Ta2MoTe6 (Cm, monoclinic); r²SCAN+rVV10; sizes of spin moments (with spin-orbit coupling, Mo) 0.58 μB
W2Co (I4/mcm, tetragonal); r²SCAN; sizes of spin moments (with spin-orbit coupling, Co) 0.40 μB
HgRhF6 (R-3); r²SCAN; sizes of spin moments (with spin-orbit coupling, Rh) 0.57 μB
V2WSe4S2 (P3m1, trigonal); r²SCAN+rVV10; sizes of spin moments (with spin-orbit coupling, V) 1.00 μB
Tl5UTe5 (P-1); r²SCAN+rVV10; sizes of spin moments (with spin-orbit coupling, U) 1.65 μB
La3PuS4 (C2/m, monoclinic); r²SCAN; sizes of spin moments (with spin-orbit coupling, Pu) 4.84 μB
Cs2HgMnCl6 (Fm-3m, cubic); r²SCAN+U+rVV10; sizes of spin moments (with spin-orbit coupling, Mn) 4.44 μB
VWAs4 (Cm, monoclinic); r²SCAN; sizes of spin moments (with spin-orbit coupling, V) 0.68 μB; net spin moment (with spin-orbit coupling) 0.74 μB per formula unit
TlMnBr2Cl (P4/mmm); r²SCAN+U+rVV10; sizes of spin moments (with spin-orbit coupling, Mn) 4.39 μB
W4FeIr5 (P4/mmm, tetragonal); r²SCAN; sizes of spin moments (with spin-orbit coupling, Fe) 3.23 μB
Cs3Sr2NpO6 (C2/m, monoclinic); r²SCAN+U; sizes of spin moments (with spin-orbit coupling, Np) 1.73 μB; net spin moment (with spin-orbit coupling) 1.88 μB per formula unit
Cr2Te2ICl (Pmm2); r²SCAN+rVV10; sizes of spin moments (with spin-orbit coupling, Cr) 3.08 μB; sizes of spin moments (with spin-orbit coupling, Te) 0.21 μB; net spin moment (with spin-orbit coupling) 6.12 μB per formula unit
RbBa2NpO5 (Immm, orthorhombic); r²SCAN; sizes of spin moments (with spin-orbit coupling, Np) 1.70 μB
NpSiH (Cmcm, orthorhombic); r²SCAN; sizes of spin moments (with spin-orbit coupling, Np) 3.00 μB; net spin moment (with spin-orbit coupling) 3.78 μB per formula unit
MnIn2SnBr6 (P21/c, monoclinic); r²SCAN+U+rVV10; sizes of spin moments (with spin-orbit coupling, Mn) 4.54 μB
Ag2OsCl6 (R-3, rhombohedral); r²SCAN+rVV10; sizes of spin moments (with spin-orbit coupling, Os) 1.02 μB
Zr6FeBi2 (P-62m, hexagonal); r²SCAN; sizes of spin moments (with spin-orbit coupling, Fe) 2.08 μB
FrEuBi (P4/nmm, tetragonal); r²SCAN+rVV10; sizes of spin moments (with spin-orbit coupling, Eu) 6.93 μB
AgV4Te8 (R-3m, rhombohedral); r²SCAN+rVV10; sizes of spin moments (with spin-orbit coupling, V) 1.68 μB
Ac2Fe2Ge2C (C2/m, monoclinic); r²SCAN; sizes of spin moments (with spin-orbit coupling, Fe) 2.14 μB
Tl3Sc3USe8 (R-3m); r²SCAN+rVV10; sizes of spin moments (with spin-orbit coupling, U) 1.82 μB
Ac3NiGa2O9 (P-3m1, trigonal); r²SCAN+U; sizes of spin moments (with spin-orbit coupling, Ni) 1.24 μB; net spin moment (with spin-orbit coupling) 1.00 μB per formula unit
KSrIrO3 (C2/m, monoclinic); r²SCAN; sizes of spin moments (with spin-orbit coupling, Ir) 0.78 μB; sizes of spin moments (with spin-orbit coupling, O) 0.20 μB
K3NpBr6 (P21/c, monoclinic); r²SCAN+rVV10; sizes of spin moments (with spin-orbit coupling, Np) 3.63 μB; net spin moment (with spin-orbit coupling) 3.88 μB per formula unit
Li2CdUCl8 (P2/m); r²SCAN+U; sizes of spin moments (with spin-orbit coupling, U) 1.76 μB; net spin moment (with spin-orbit coupling) 1.90 μB per formula unit
LiPaBr4 (C2/m); r²SCAN+rVV10; sizes of spin moments (with spin-orbit coupling, Pa) 1.38 μB; net spin moment (with spin-orbit coupling) 1.94 μB per formula unit
CaNiIr2Al4 (R-3m, rhombohedral); r²SCAN; sizes of spin moments (with spin-orbit coupling, Ni) 0.21 μB; net spin moment (with spin-orbit coupling) 0.58 μB per formula unit
RbUMoO6 (Imma, orthorhombic); r²SCAN+U; sizes of spin moments (with spin-orbit coupling, Mo) 0.51 μB; net spin moment (with spin-orbit coupling) 0.99 μB per formula unit
Cr3Pt5 (Cmmm, orthorhombic); r²SCAN; sizes of spin moments (with spin-orbit coupling, Cr) 3.07 μB; net spin moment (with spin-orbit coupling) 3.14 μB per formula unit
Na3Ce2AcTe6 (C2/m, monoclinic); r²SCAN+rVV10; sizes of spin moments (with spin-orbit coupling, Ce) 1.04 μB
KBiCuBr6 (C2, monoclinic); r²SCAN+U+rVV10; sizes of spin moments (with spin-orbit coupling, Cu) 0.51 μB
PuO(OH) (P21/m, monoclinic); r²SCAN+U; sizes of spin moments (with spin-orbit coupling, Pu) 4.23 μB